Computed values

sinoite (disilicon dinitride oxide), Li in an interstitial position (Li_i), in the lowest-energy configuration along its migration path by r2SCAN (remark: not checked against measurements) => Ω_rel for q = +1 with EF at the valence-band maximum -7.6 Å³, relaxation volume in charge state +1 with the Fermi level at the conduction band minimum 3.1 Å³
a free-standing (001) film of 6 cation layers cut from polar orthorhombic (Pca21) Hf0.5Zr0.5O2, polar axis c, Hf and Zr in alternate planes, with 1 H2O taken up on each face and 1 × (H⁺ taken off on the positive face and H⁺ added on the negative face) per 26 Å² cell by LDA on r²SCAN+rVV10 geometries (remark: not checked against measurements; rough, as the bare film leaves this phase) => energy change per cell on H2O uptake, relative to the bare film (negative if favourable) -4.190 eV
amorphous HfO2 with a surface OH density of 6.7 nm⁻², Ga atom (bonded to 3 C, and to O of the surface) of intact adsorbed GaEt3, surface coverage 0.84 nm⁻² by PBEsol ΔSCF on r²SCAN+rVV10 geometries (remark: its lab check passed, but had no case like this; one small patch, and a learned potential made the glass; its calibration, in a metal, may not carry over) => Ga 2p3/2 XPS binding energy referred to the vacuum level of the surface before adsorption and calibrated to a single measured peak 1120.17 eV
the second transition state in the aqueous cleavage of the Si-N bond of SiF3-NHSiH3 (a cluster model of silicon nitride) by water (helped by NH3), 3 further explicit waters, etchant at 1 mol/L, associative path; at this point: 2 H transfers by ωB97M-V/SMD//B3LYP-D4 => Si–N(leaving group) Wiberg bond index 0.78, IAO atomic charge at the Si centre 1.97 e, IAO atomic charge on the departing N atom -1.20 e
non-crystalline InGaZnO4 formed by cooling at 270 kelvin per picosecond, In atom (with a share of the trapped electrons; neighbours O at 2.07, 2.17 and 2.43 Å; nearest metal Zn at 2.87 Å; 2.94 Å from the defect) at an O vacancy holding one H (charge -1; as H on metal; the missing O was bonded to 1 In, 1 Ga and 2 Zn; nearest metals Ga at 1.9 Å, Zn at 2.4 Å, Zn at 2.5 Å, In at 2.9 Å and Ga at 3.4 Å) by r2SCAN (remark: a learned potential made the glass; it may ionize in a larger cell; metals trap two of the electrons, and in HSE06 such forms are almost never as stable as charge +1) => change in s-orbital occupation in the atomic sphere relative to the same atom in the defect-free structure 0.26
c-elemental silicon, N in an interstitial position next to S on a lattice site (N_i–S_Si), net magnetization 0 μB (q = +1), 1 μB (q = 0) by HISS (remark: depends on the cell's size; such values missed their lab check) => vertical excitation energy from the defect level to the CBM, initial charge state 0 0.06 eV, Eem^vert (h⁺ capture, initial q = 0) 1.37 eV, vertical photoionization energy for hole emission from charge state +1 1.42 eV
surface step H2O* + I* → HI* + OH* on γ-TiAl(110) terminated by Al by harmonic transition-state theory on rev-vdW-DF2 (remark: this method missed its lab check on barriers) => log10 of the reverse rate constant in s⁻¹ at 300 °C, per site at unit coverages 11.1
aqueous speciation reaction [RuO2F(OH)(H2O)] + HF = [RuO2F2(H2O)] + H2O by PBE0-D3(BJ)/SMD//B3LYP-D4 with no outer waters (remark: not checked against measurements, and ωB97M-V/SMD's mean absolute error on binding constants is 8.1 log units) => logarithm of the equilibrium constant (log_10 K) at 25 °C -0.9
zinc-blende carborundum, Nb on the C site (Nb_C), q = +3, Nb relaxed off-site to a vacancy–interstitial-like geometry, no electron–phonon scattering, defect density 1e20 cm⁻³, T = 300 K, relaxation time approximation by HSE06 (partly with r²SCAN force constants) + T-matrix and Boltzmann transport (remark: the same calculation in r2SCAN missed its lab check on dopants that give free carriers; the defect's scattering is probably a little low; may not be converged in the phonon mesh) => phonon frequency at 50% cumulative lattice thermal conductivity 1.9 THz, Λph at 50% cumulative κph 3400 nm
AlP [F-43m], P vacancy at the intrinsic stacking fault on (111), charge +1 by HSE06 on r²SCAN geometries (VASP) (remark: not checked against measurements; uncertain by about 0.005 eV from the potential step across the fault) => dopant segregation energy at the site closest to the fault plane, taken from the side of the polar fault with the lower dopant energy, negative values meaning segregation is favored 0.019 eV, dopant segregation energy at the most favorable site near the fault, taken from the side of the polar fault with the lower dopant energy, negative values meaning segregation is favored 0.012 eV
O3 adsorption complex on an isolated two-dimensional WSe2 single layer, molecular adsorption, coverage 0.66 nm⁻² by r²SCAN+rVV10 (remark: the gap nearly closes, so it's sensitive to the cell and method) => surface distortion energy 0.00 eV, deformation energy of the adsorbate 0.02 eV, ΔE_int of the deformed adsorbate and slab -0.36 eV, E_ads,nl (nonlocal dispersion part of the adsorption energy) -0.14 eV, zero-point energy change upon adsorption (ΔZPE) 0.02 eV, harmonic wavenumber of the highest-frequency adsorbate mode 1133 cm⁻¹
chd adsorbed on Ir(111) precovered with 11.6 F per nm², 1.03 nm² cell, chd: 1,3-cyclohexadiene by rev-vdW-DF2 => net QTAIM charge on the adsorbate 0.62 e, work function change upon adsorption, ΔΦ -1.74 eV, highest adsorbate normal-mode frequency (harmonic approximation) 3111 cm⁻¹
gas-phase dissociative electron attachment e⁻ + Mo(NtBu)2(OH)2 → Mo(NtBu)(OH)2 + NtBu⁻ by B2GP-PLYP-D3(BJ)//ωB97X-D3(BJ) (remark: not checked against measurements; a ground state's spin is unsure) => thermodynamic threshold energy at 0 K 4.82 eV
amorphous In-Ga-Zn oxide (In:Ga:Zn = 4:2:3), O atom (bonded to 2 In and 1 Ga; 3.24 Å from the defect) at an O vacancy holding two H (charge +2; as one H on metal and a hydroxyl; the missing O was bonded to 2 In and 2 Ga; nearest metals Ga at 1.8 Å, Ga at 2.2 Å, In at 2.4 Å, In at 2.5 Å and Zn at 3.5 Å) by r2SCAN (remark: not checked against measurements; a learned potential made the glass; without the cell's charged background, about 0.2 eV higher per unit of positive charge; with the core hole its sign may differ) => initial-state O 1s core-level binding energy shift relative to the O average in the defect-free film -0.45 eV, ΔEB(O 1s, initial state) with respect to the same site in the defect-free cell 0.18 eV
cleavage of the Si–O bond in Si(CH3)2(OH)-OSi(OH)3, a molecular model of low-k organosilicate glass, by the F⁻ ion in water, 3 extra explicit H2O, [etchant] = 1 M, direct route, no adduct by LC-ωPBE-D3(BJ)/SMD//B3LYP-D4 (remark: this method missed its lab check; a lower path may exist) => activation free energy at 25 °C (largest rise from the reactants or any earlier minimum) 114.4 kJ/mol, log10 k (Eyring, per bond, k in s⁻¹, 25 °C, 1 M etchant) -7.3
additional H atom in a-Ta4N5, in one cell, at the highest saddle of the easiest endless path, with nearby atoms N 1.35, Ta 1.91, Ta 2.03 Å away by r2SCAN (remark: a learned potential made the glass) => q_Bader(H) -0.12 e, estimated partial volume per H atom 3.8 Å³, largest single-atom displacement in the host matrix (species: Ta) 0.24 Å
tetragonal strontium titanium trioxide, strontium–oxygen divacancy (V_Sr–V_O), charge +1, spin 1/2, on the O site with 4 Sr and 2 Ti at a mean 2.49 Å, about C1 symmetry, nucleus: Ti with 5 O at 1.76 to 1.93 Å, 1.93 Å from the atom with the most spin by HSE06 (remark: this charge is never the stable one; some of the distortion may be the host's own) => ⁴⁷Ti Fermi contact term a_iso 5.78 MHz, ⁴⁷Ti anisotropic hyperfine coupling b (A∥ = a + 2b) -0.12 MHz, nuclear quadrupole coupling constant CQ of ⁴⁷Ti 54.8 MHz, ηQ 0.10, Voronoi spin population of the atom -0.043 electrons, s-projected spin magnetization within the atom's PAW sphere -0.002 electrons
SiO2 (amorphous, dried, strained exposed Si, 1.4 free OH/nm²), full inhibitor layer of aniline (bound by aniline → C6H6N* + H*, opening a bond of the surface), 1.45 nm² surface unit cell, packing density 1.4 molecules/nm² by rev-vdW-DF2//r²SCAN+rVV10 (remark: r2SCAN+rVV10 missed its lab check on layers' densities and losses; one more molecule would fit; one patch of a glass that a learned potential made; sensitive to the site; the layer with a gap isn't in its best packing; the slab has a lower form) => energy change on re-adsorption of the most loosely bound inhibitor molecule -2.67 eV
gaseous Mo(tBu)Cl5, name: (tert-butyl)pentachloromolybdenum by PBE0-D3(BJ)//ωB97X-D3(BJ) (remark: not checked against measurements; lacks the spin-orbit correction) => VDE of the anion after isomerisation 2.45 eV
clean TiN(100), reaction [C2H2N3]* + MoO2Cl2 → Cl* + [C2H2N3]MoO2Cl* at a full inhibitor layer of 1,2,4-triazole (bound by triazole → C2H2N3* + ½ H2; 5.6 per nm²), less one molecule per cell,, supercell area 1.78 nm², p_gas = 10 Pa by transition-state theory on optB88-vdW//r²SCAN+rVV10 (remark: not checked against measurements; with estimated vibrations) => Arrhenius Ea of the reaction from the adsorbed state at 400 °C 1.17 eV, log10 of the surface reaction rate constant relative to the adsorbed state, k in s⁻¹, T = 400 °C 4.5, log10 of the forward rate per site in s⁻¹ at 400 °C, ignoring the reverse reaction 1.2
oxygen vacancy near the a-Al2O3/a-In3GaZn2O8 interface, interface 1, depth 1.1 Å into a-In3GaZn2O8, CN(Ga) = 1, CN(In) = 1, CN(Zn) = 1 by HSE06 (remark: one site in one model; one charge is only metastable; the glass itself may hold the carrier; includes a wider rearrangement of the stack; not converged with the cell's size; a lower structure may be missing; this method missed its lab check) => (+2/0) charge transition level above the VBM of amorphous Al2O3 2.83 eV, EC − Et (+2/0, a-Al2O3) 2.60 eV
HfO2/GaN(0001), model's only O atom bonded to five Hf in the amorphous HfO2 in a stack by PBEsol on HSE06 geometries (remark: atoms' shifts narrowly missed their lab check; one small model of the interface) => initial-state O 1s chemical shift referenced to the mean peak position inside the amorphous HfO2 layer 0.08 eV
gas-phase reaction AsH2(iBu) → AsH2 + iBu by a collision-limit estimate on r²SCAN-D4//PBE0-D3(BJ) (remark: not checked against measurements) => log10 of an upper bound on the high-pressure rate constant in s⁻¹ at 200 °C -6.7, log10 of an upper bound on the high-pressure rate constant in s⁻¹ at 300 °C -2.2, log10 of an upper bound on the high-pressure rate constant in s⁻¹ at 400 °C 1.0
surface reaction CH3NCH* + O* ⟶ CH3NC* + OH* on the Mo(111) slab by r²SCAN+rVV10//rev-vdW-DF2 (remark: the same calculation in rev-vdW-DF2 missed its lab check) => energy barrier measured from the isolated adsorbed reactants 0.84 eV
RuH(PF3)2(a) → RuH(PF3)(a) + PF3(a) on the (110) face of CsCl-prototype RuSi terminated by both Ru and Si by optB88-vdW//rev-vdW-DF2 (remark: the same calculation in rev-vdW-DF2 missed its lab check) => activation barrier relative to the adsorbed reactant 0.97 eV
(2×1) Si0.5Ge0.5(100) with one hydrogen atom chemisorbed on each atom of the surface dimers, etch step (*GeH)(*Si)2SiF + HF(g) + H2O(g) → (*GeH)(*Si)SiF2 + *SiH + H2O(g) (HF breaking the Si-Si back bond, with H2O as the proton's relay), attack on the 2.36 Å bond of Si, initial distances to F, Si, Si and Ge of 1.62, 2.35, 2.36 and 2.46 Å respectively, 1.22 nm² slab cell by HSE06-D3(BJ)//r²SCAN+rVV10 with a ωB97M-V cluster correction (remark: not checked against measurements; one random arrangement of the alloy) => simultaneous adsorption energy of both reactant molecules (below zero when bound) -0.82 eV, E(separated products) − E(separated reactants) -0.98 eV, energy change on forming the adsorbed products from the separated reactants -1.31 eV, desorption energy E_des of the volatile product 0.32 eV
amorphous indium zinc oxide (In:Zn = 5:1 in atomic ratio) with interstitial oxygen, averaged across sites by HISS (remark: a learned potential made the glass; not checked against measurements, and a related check on crystals missed) => E_CBM - E(0/2-) 0.86 eV, E(0/2-) - E_VBM 1.92 eV
aqueous-phase [Pb(C3H4N2)(OH)(H2O)2]+, seesaw, singlet, ligand bound by 1 ring N, protonated at ring N; ligand, in any protonation state: pyrazole by B3LYP-D4/C-PCM with 12 explicit outer waters => average Pb–N(ring) bond length 2.493 Å, average Pb–O(hydroxide) bond length 2.268 Å, average Pb–Ow bond distance 2.609 Å, number of solute–H···OH₂ hydrogen bonds to the outer waters 5, number of hydrogen bonds accepted from outer-sphere water molecules 3
missing O atom near the interface of amorphous SiO2 with amorphous InGaZnO4, atomistic model 2, 3.2 Å from interface 1 in a-InGaZnO4, coordinated by 2 Ga and 1 Zn by HSE06 (remark: one site in one model) => M_tot (spin) for charge state 0 0.00 μ_B, shortest Ga-Zn internuclear distance across the vacancy with the defect in charge state 0 2.50 Å
α-Ga2O3 [R-3c], Sb on Ga's site, charge +2, no free-carrier scattering, 1e20 defects/cm³ by PBEsol (partly with r²SCAN force constants) + T-matrix and Boltzmann transport (remark: the same calculation in r2SCAN missed its lab check on dopants that give free carriers; the defect's scattering is probably a little low) => average phonon-defect scattering rate at 1.5 THz due to force-constant changes only 0.50 ns⁻¹, average phonon-defect scattering rate at 2 THz due to force-constant changes only 1.9 ns⁻¹, average phonon-defect scattering rate at 3 THz due to force-constant changes only 15 ns⁻¹, average phonon-defect scattering rate at 4 THz due to force-constant changes only 46 ns⁻¹, average phonon-defect scattering rate at 6 THz due to force-constant changes only 42 ns⁻¹, average phonon-defect scattering rate at 8 THz due to force-constant changes only 100 ns⁻¹
GaN(10-10) with all Ga on-top sites singly occupied by NH2 and all N on-top sites by H, band of the rock of NH2 bonded to Ga (mixed with the wag of NH2 bonded to Ga; 6 modes per cell), 1.0 nm² per periodic cell by rev-vdW-DF2 (remark: not checked against measurements) => IR intensity per cell from the dynamic dipole normal to the surface 1.6 km/mol
polar orthorhombic (Pca21) ZrO2 with Fe on 12.5% of the cation sites and compensating vacancies on 3.12% of the O sites, stress-free, one quasi-random Zr28Fe4O62 cell by r2SCAN (remark: not checked against measurements) => cell length a 5.281 Å, unit-cell parameter b 5.057 Å, lattice constant c 5.094 Å